DFT results

Within r²SCAN molecular dynamics, one impact of a neutral 8 eV He atom on clean W(100) surface (incidence: normal, impact parameters: 0.81 Å (first-layer W) and 1.67 Å (W, 1.5 Å deep), slab temperature: 0 K, depth origin: topmost host atom, positive downward) (remark: one trajectory, not a mean) is found to have a kinetic energy carried by the projectile 19.3 fs into the trajectory of 6.07 eV, a kinetic energy carried by the projectile 23.1 fs into the trajectory of 6.21 eV, a kinetic energy carried by the projectile 30.5 fs into the trajectory of 6.81 eV, a kinetic energy carried by the projectile 37.5 fs into the trajectory of 7.45 eV, a kinetic energy carried by the projectile 44.3 fs into the trajectory of 7.62 eV and a kinetic energy carried by the projectile 51.1 fs into the trajectory of 7.66 eV.

One impact of a neutral 25 eV Ar atom on initially bare Si(100), with buckled dimers (p(2×2)), after adding 10.2 Cl per nm² (incident along the normal, on a line that passes 1.55 Å from Cl 0.7 Å below the top and 1.81 Å from Cl 1.9 Å below the top, slab at 0 K, depths below the host's highest atom, negative above it) was studied in r²SCAN molecular dynamics (remark: one trajectory, not a mean), where its kinetic energy carried by the projectile 40.9 fs into the trajectory equals 11.11 eV, its kinetic energy carried by the projectile 90.7 fs into the trajectory equals 7.08 eV, its kinetic energy carried by the projectile 196.8 fs into the trajectory equals 1.96 eV, its kinetic energy carried by the projectile 340.8 fs into the trajectory equals 1.89 eV and its kinetic energy carried by the projectile 445.8 fs into the trajectory equals 2.10 eV.

Within r²SCAN molecular dynamics, one impact of a neutral 6.8 eV Xe atom on clean Pt(111) surface (θ_i = 30° from the normal, impact parameters b_1 = 1.24 Å and b_2 = 1.32 Å (both top-layer Pt), T_s = 0 K, depth = 0 at the topmost host atom, negative above) (remark: one trajectory, not a mean) is found to have a kinetic energy carried by the projectile 1.3 fs into the trajectory of 6.86 eV, a kinetic energy carried by the projectile 24 fs into the trajectory of 6.91 eV, a kinetic energy carried by the projectile 44.4 fs into the trajectory of 6.92 eV, a kinetic energy carried by the projectile 64.9 fs into the trajectory of 6.56 eV, a kinetic energy carried by the projectile 87.6 fs into the trajectory of 3.34 eV and a kinetic energy carried by the projectile 93 fs into the trajectory of 2.61 eV.

One impact of a neutral 5 eV Ar atom on graphite(0001) (incident at 60° from the normal, on a line that passes 1.38 Å from C at the top and 1.31 Å from C at the top, slab at 0 K, depths below the host's highest atom, negative above it) was studied in r²SCAN molecular dynamics (remark: the total energy wasn't well conserved; one trajectory, not a mean), where its kinetic energy carried by the projectile 1.3 fs into the trajectory equals 5.03 eV, its kinetic energy carried by the projectile 15.6 fs into the trajectory equals 5.00 eV, its kinetic energy carried by the projectile 28.6 fs into the trajectory equals 4.82 eV, its kinetic energy carried by the projectile 41.6 fs into the trajectory equals 4.38 eV, its kinetic energy carried by the projectile 57.2 fs into the trajectory equals 3.79 eV and its kinetic energy carried by the projectile 72.8 fs into the trajectory equals 3.54 eV.

One impact of a neutral 50 eV Ar atom on restructured amorphous Si3N4 with fluorine and NH (incident along the normal, on a line that passes 1.77 Å from H 0.7 Å above the top and 1.30 Å from N at the top, slab at 0 K, at the moment of the greatest force on the projectile) was studied in r²SCAN molecular dynamics (remark: the total energy wasn't well conserved; one trajectory, not a mean; a learned potential made the glass), where its projectile's kinetic energy equals 14.58 eV.

Within r²SCAN molecular dynamics, one impact of a neutral 5 eV O atom on bare monoclinic HfO2(-111) slab (incidence: normal, impact parameters: 0.80 Å (O, 1.2 Å deep) and 1.59 Å (Hf, 1.2 Å deep), slab temperature: 0 K, depth origin: topmost host atom, positive downward) (remark: the total energy wasn't well conserved; one trajectory, not a mean) is found to have a kinetic energy carried by the projectile 46.1 fs into the trajectory of 0.67 eV, a kinetic energy carried by the projectile 70.5 fs into the trajectory of 0.46 eV, a kinetic energy carried by the projectile 94.2 fs into the trajectory of 0.78 eV, a kinetic energy carried by the projectile 133 fs into the trajectory of 0.04 eV, a kinetic energy carried by the projectile 201.3 fs into the trajectory of 0.11 eV and a kinetic energy carried by the projectile 237 fs into the trajectory of 0.61 eV.